Simulation summary

| crystal | space group | case | functional | remark | result |
|---|---|---|---|---|---|
| amorphous 4:2:3 indium-gallium-zinc oxide | - | O atom (bonded to 2 In, 1 Ga and 1 Zn at 1.91 to 2.26 Å), defect-free, quenched sample 1 | DFT (r2SCAN) | such values missed their lab check; a learned potential made the glass | NQCC C_Q for ¹⁷O 2.92 MHz; η<sub>Q</sub> 0.69 |
| ceria (CeO<sub>2</sub>) | Fm-3m, no. 225 | silicon-for-oxygen substitution (Si<sub>O</sub>) | r2SCAN with HSE06 band edges | a further charge may be stable | highest stable charge state 6 e; lowest stable charge state 5 e |
| adsorbed CH<sub>3</sub>C(CH<sub>2</sub>)OH on Ni(111) | - | - | detailed balance with unit sticking on rev-vdW-DF2 | this method missed its lab check on binding energies | log10 k<sub>des</sub> (s⁻¹) at 200 °C 5.6; log10 k<sub>des</sub> (s⁻¹) at 300 °C 7.7; log10 k<sub>des</sub> (s⁻¹) at 400 °C 9.1 |
| N adatom layer on CoSi<sub>2</sub>(110) terminated by both Co and Si atoms | - | 1.21 nm² cell | r2SCAN+rVV10//rev-vdW-DF2 | not checked against measurements; the surface itself rearranges; at best metastable in rev-vdW-DF2; may be too high, as it was run without spin; may be far too high, as forms that rebuild the surface were set aside | integral formation energy per adsorbate at 10.7 nm⁻², referred to gaseous N<sub>2</sub> -0.68 eV |
| hydroxylated monoclinic HfO<sub>2</sub>(-111) with terminal and bridging OH densities of 2.3 and 2.3 nm⁻² respectively | - | band of the antisymmetric C-H stretch of CH3 bonded to N (the lower in wavenumber of 2 such; one mode per cell) at the reacting site after the step O-H* + SiMe2(NMe2)2 → O-SiMe2(NMe2)* + HNMe2, 1.3 nm² cell | rev-vdW-DF2 | the product may have lower forms | average interatomic distance in the bonds that stretch 1.105 angstrom |
| gaseous Nb(SiH2F)F4 | - | - | ωB97X-D3(BJ) | - | dipole moment 0.99 D |
| the reaction ScBr3* → ScBr2* + Br* on Al/Sc-terminated Al3Sc(111) | - | - | rev-vdW-DF2 | - | transition-state Sc–Br bond length for the bond being broken 4.55 angstrom; absolute value of the transition-state imaginary frequency, frozen slab 34 cm-1; Bader charge on the adsorbate in the transition state (net) -0.60 e; zero-point energy correction to the forward activation energy -0.01 eV |
| HfZrO<sub>4</sub> | P-1, no. 2 | sulfur-for-oxygen substitution (S<sub>O</sub>), an ordered alloy, on the 2i site with 1 Hf + 2 Zr + 1 O neighbours at a mean 2.20 Å | hybrid DFT (HSE06) | an unsure finite-size correction; the host's gap may be too narrow | (6+/4+) defect level above the top of the valence band 1.24 eV; (6+/4+) defect level below the bottom of the conduction band 4.21 eV |
| a-InGaZnO<sub>4</sub> model prepared by cooling at 270 K/ps | - | O atom (bonded to 2 In, 1 Ga and 1 Zn; 2.65 Å from the defect) at interstitial H (charge +1; as a hydroxyl; nearest metals Ga at 2.4 Å, In at 2.6 Å, In at 2.8 Å, Zn at 2.9 Å and Ga at 3.1 Å) | HSE06 on r2SCAN geometries | such values missed their lab check; a learned potential made the glass | NQCC C_Q for ¹⁷O 3.16 MHz |
| amorphous In-Ga-Zn oxide (In:Ga:Zn = 1:2:1) | - | O atom (neighbours Ga at 1.83 Å (which has 4 O), Ga at 1.90 Å (4 O), Zn at 2.08 Å (4 O); 2.48 Å from the defect) at an O vacancy (charge +2; the missing O was bonded to 1 In, 2 Ga and 1 Zn; nearest metals Ga at 2.4 Å, Zn at 2.5 Å, In at 2.5 Å, Ga at 2.8 Å and Ga at 3.6 Å), 1 eV broadening, energy scale calibrated to ZnO's measured peak | LAK with a full core hole on r2SCAN geometries | such values missed their lab check; a learned potential made the glass | oxygen K-edge XAS onset (0.25 Mb cross-section threshold) 532.41 eV; center of gravity of the O K-edge absorption from 528 to 548 eV 538.25 eV; O K-edge XANES peak energy (peak 1 of 2) 535.7 eV; energy of the 2nd of 2 maxima in the oxygen K-edge X-ray absorption spectrum 545.1 eV |
| low-cristobalite SiO<sub>2</sub>(101) (NH<sub>2</sub> coverage: 4.9 nm⁻²) | - | band of the antisymmetric Si-C stretch of CH3 bonded to Si (mixed with the rock of CH3 bonded to Si; symmetric Si-N stretch of NH bonded to two Si; the higher in wavenumber of 2 such; one mode per cell) at the reacting site after the step N-H* + SiMe3(NMe2) → N-SiMe3* + HNMe2, 1.6 nm² cell | rev-vdW-DF2 | one of several forms of this termination; the product may have lower forms | average interatomic distance in the bonds that stretch 1.880 angstrom |
| amorphous In-Zn-O with In:Zn = 1:5 | - | Zn atom (bonded to 3 O; 2.37 Å from the defect) at interstitial H (charge +1; as a hydroxyl; nearest metals Zn at 2.4 Å, Zn at 2.4 Å, Zn at 2.4 Å, Zn at 2.5 Å and Zn at 2.5 Å) | DFT (r2SCAN) | not checked against measurements; a learned potential made the glass; without the cell's charged background, about 0.2 eV higher per unit of positive charge; with the core hole its sign may differ | Zn 1s BE shift (initial state only) vs. mean Zn BE of the defect-free film 0.95 eV; initial-state Zn 1s core-level binding energy shift relative to the same atom in the defect-free structure -0.08 eV |
| C14 Laves phase ScRe<sub>2</sub> | - | r2SCAN structure | r2SCAN + spin-orbit coupling + Boltzmann transport with a constant relaxation time | the same calculation in r2SCAN missed its lab check on Hall coefficients for a constant mean free path; the mean Hall coefficient's sign depends on the scattering that is assumed | ordinary Hall coefficient R<sub>0</sub> at 295 K in a weak field parallel to a (negative for electron-like carriers) 1.49 ×10⁻¹⁰ m³/C; low-field ordinary R<sub>H</sub> (295 K, H ∥ c) 6.38 ×10⁻¹⁰ m³/C; directional mean of the ordinary Hall coefficient for ω<sub>cτ</sub> ≪ 1 at 295 K (R<sub>H</sub> < 0 for electrons) 3.12 ×10⁻¹⁰ m³/C |
| α-Ga2O3 | R-3c | B on O's site | hybrid DFT (HSE06) | this charge state isn't settled | r<sub>min</sub>(B–Ga), charge state q = -2 1.95 angstrom; off-center distance of the B dopant, charge state -2 0.03 angstrom |
| the reaction BC* → B* + C* on Rh(211) | - | - | harmonic transition-state theory on RPBE//rev-vdW-DF2 | - | log10 of the forward rate constant in s⁻¹ at 200 °C 8.3; log10 of the forward rate constant in s⁻¹ at 300 °C 9.1; log10 of the forward rate constant in s⁻¹ at 400 °C 9.7; log10 of the reverse reaction rate per site in s⁻¹ at unit coverages and 300 °C 2.5 |
| amorphous SiO2 with one OH group to six Si (modelled as Si36O75H6) | - | one NH3 molecule, at one cell's bottleneck, centred 0.6 Å from the nearest atom of the undisturbed glass, closest contact H to O 2.01 Å | rev-vdW-DF2 on r2SCAN+rVV10 geometries | not checked against measurements; the glass is a bond-switching model; what the saddle joins is unconfirmed; the barrier is only a lower bound for its path; a lower path may be missing | activation energy of permeability (peak of the lowest-barrier path across the glass, gas-phase reference) 0.53 eV; overall diffusion barrier along the optimal minimum-energy path (MEP) through the glass, referenced to the lowest-energy site 1.32 eV |